Calculated properties

reaction MoH2(EtCp)2* + H* → MoH(EtCp)2* + H2* on Mo(110)
functional: rev-vdW-DF2
remark: this method puts whole depositions too far uphill
reaction energy at infinite separation of the adsorbed species: 0.78 eV

amorphous Si3N4 surface with 4.3 NH2 nm⁻² and 4.3 NH nm⁻², reaction N-H* + Si3H8 → N-SiH(SiH3)2* + H2, cell footprint 1.16 nm²
functional: HSE06-D3(BJ)//r2SCAN+rVV10
remark: not checked against measurements; its edge-sharing tetrahedra may be unusually reactive; one patch of a glass that a learned potential made; the slab has a lower form
E(adsorbed products) − E(separated reactants): -0.94 eV
ΔEr for non-interacting reactants going to non-interacting products: -0.83 eV
gaseous product desorption energy: 0.11 eV

OH-terminated α-cristobalite SiO2(101), 4.9 single SiOH/nm², reaction O-H* + B2H6 → O-B2H5* + H2 (first ligand exchange), cell cross-section 1.63 nm² parallel to the surface
functional: HSE06-D3(BJ)//r2SCAN+rVV10
remark: not checked against measurements; other bonds change too
energy change on going from the separated reactants to the separated products: 0.12 eV
pre-desorption reaction energy, from separated reactants to adsorbed products: 0.02 eV
ΔE_des of the gaseous product: 0.10 eV

a-HfO2 slab with 6.7 surface OH per nm², reaction [CH3S]* + HfCp(NMe2)3 → NMe2* + [CH3S]Hf(C5H5)(NMe2)2 (HfCp(NMe2)3 = (cyclopentadienyl)tris(dimethylamido)hafnium) at a full inhibitor layer of methanethiol (bound by MeSH + OH* → CH3S* + H2O; 3.3 per nm²), cell footprint 1.19 nm²
functional: HSE06-D3(BJ)//r2SCAN+rVV10
remark: not checked against measurements; one patch of a glass that a learned potential made
E(adsorbed products) − E(separated reactants): -1.13 eV
ΔEr for non-interacting reactants going to non-interacting products: -0.06 eV

bare Co(0001), reaction SiMe3(NMe2) → C5H14NSi* + H* (by C-H scission; SiMe3(NMe2) = (dimethylamino)trimethylsilane), 0.84 nm² cell
functional: RPBE//r2SCAN+rVV10
remark: not checked against measurements
ΔE, separated reactants → adsorbed products, annealed surface: 0.77 eV

sp²-bonded amorphous phase of BN, reaction B-N + H2 → B-H + H-N of one molecule with one B-N bond, mean value for 3 representative bonds
functional: r2SCAN+rVV10
remark: this method missed its lab check on reaction energies; the glass is a bond-switching model; at some sites the attacked bond doesn't fully break
ΔEr with respect to the isolated gas molecule and the empty glass host (exothermic if < 0): 0.45 eV

the reaction Ir(CH2CHCH2)3* + O* → Ir(CH2CHCH2)2(CH2CHCH)* + OH* on Ir(111)
functional: optB88-vdW//rev-vdW-DF2
remark: this method puts whole depositions too far uphill
reaction energy at infinite separation of the adsorbed species: -2.32 eV

the reaction AlH(CH3)2Cl* → AlH(CH3)Cl* + CH3* on Al-terminated Al3Ta(110)
functional: RPBE//rev-vdW-DF2
remark: this method puts whole depositions too far uphill
reaction energy at infinite separation of the adsorbed species: -0.21 eV

dissociation of adsorbed CH3CH(CH3)CH(CH3)CH3 into adsorbed CH3CH(CH3)C(CH3)CH3 and H on Ru(10-11)
functional: optB88-vdW//rev-vdW-DF2
remark: not checked against measurements
reaction energy at infinite separation of the adsorbed species: 0.09 eV

pristine Cu(111), reaction [C11H19O2]* + HfCp(NMe2)3 → NMe2* + [C11H19O2]Hf(C5H5)(NMe2)2* (HfCp(NMe2)3 = (cyclopentadienyl)tris(dimethylamido)hafnium) at a full inhibitor layer of 2,2,6,6-tetramethyl-3,5-heptanedione (enol) (bound by Hthd → C11H19O2* + ½ H2; 1.3 per nm²), cell footprint 1.48 nm²
functional: rev-vdW-DF2//r2SCAN+rVV10
remark: not checked against measurements; a product has no bond to the surface, and might desorb
E(adsorbed products) − E(separated reactants): -1.65 eV

reaction chain-C6* → CCCCC* + C* on Si-terminated MnP-type RhSi(011) (axes b < a < c), chain-C6: a chain of bare carbon atoms
functional: RPBE//rev-vdW-DF2
remark: not checked against measurements
reaction energy at infinite separation of the adsorbed species: 1.21 eV

reaction H2* + Cl* → HCl* + H* on Co/Si-terminated CoSi2(110)
functional: optB88-vdW//rev-vdW-DF2
remark: not checked against measurements
reaction energy at infinite separation of the adsorbed species: 0.96 eV